Y2GeAs, thin film exposing the (010) face, slab thickness of about 11 Å, indexed in the ordered cell, Y atoms nearest the surface replaced with Sc by PBEsol => average distance from each atom to its closest neighbor 2.787 Å, thickness d from the bottommost to the topmost atom 8.398 Å, nearest-neighbour distance from a substitution site to the rest of the slab 2.884 Å
trigonal V2HfSr3O9 in P-3m1 by r²SCAN+rVV10 => electronic DOS in a window of about ±0.4 eV centered on the Fermi energy 0.205 states/eV per atom, spin polarization P close to the Fermi level 98.16 %, highest spin magnetic moment among all atomic sites 0.880 Bohr magnetons
tetragonal GaCuZr4 in P4/mcc by HSE06 => electronic DOS in a window of about ±0.4 eV centered on the Fermi energy 0.949 states/eV per atom
Li3Ba2NbN4 in C2/c, neutral Nb vacancy, 60-atom cell, from the pure elements by PBEsol (remark: doubtful: a label or description may not fit the structure that was computed) => formation enthalpy 11.1 eV
orthorhombic NbScB3 in Cmcm by r2SCAN => cell volume per atom 11 Å^3/atom
orthorhombic ReW3S4Se4 in Pmm2, neutral Se-on-W antisite (site 1 of 3), 24-site supercell by rVV10 => electronic DOS in a window of about ±0.4 eV centered on the Fermi energy 0.443 states/eV per atom, net magnetic moment of the simulation cell (spin only) 0.000 Bohr magnetons, highest spin magnetic moment among all atomic sites 0.000 Bohr magnetons
monoclinic VSCl in C2/m, two-dimensional crystal, layer number N = 1 by HSE12s (remark: doubtful: this k-mesh is coarse for a metal) => E_vac − E_CBM 4.5 eV
rhombohedral ScMgS2 in R-3m by r²SCAN+D3(BJ)-ATM => electronic DOS in a window of about ±0.2 eV centered on the Fermi energy 0.415 states/eV per atom, mean Fermi speed 4.722 10⁵ m/s
Tl2Cu2GeTe4 in Fmm2, (110) surface, 12.4 Å film by HISS => valence band maximum below the vacuum level 5.7 eV
monoclinic LuO2(010) in C2/m, film thickness 7.1 Å by HSE06 => γ_surf 1.5 J/m2
orthorhombic Pd3Te2(010) in Ibam, film thickness 21.9 Å by HSE06 (remark: doubtful: it includes the strain energy of another functional's geometry) => γ_surf 0.4 J/m2
Zr8NO2, (10-10) film, about 12 Å thick (on the ordered crystal's own axes) by vdW-DF => work function 2.6 eV
SnPb2TeO4Br2 in Amm2 by B3PW91 => computed E_gap 2.6 eV
tetragonal Ag2KPSe4(100) in I-42m, film thickness 13.7 Å by HSE06 => computed E_gap 1.8 eV
rhombohedral AuCs5P2 in R-3m by r2SCAN => directionally averaged hole effective mass (harmonic mean) 0.756 mₑ, shear modulus (VRH average) 6.61 GPa, VRH-averaged elastic modulus E 17.74 GPa, c11 31.39 GPa, c12 16.51 GPa, c13 6.99 GPa
tetragonal Ti2Zr3Mg in P4/mmm, Ag substituting for Mg, 1/4 substitution by r2SCAN => electronic DOS in a window of about ±0.4 eV centered on the Fermi energy 1.086 states/eV per atom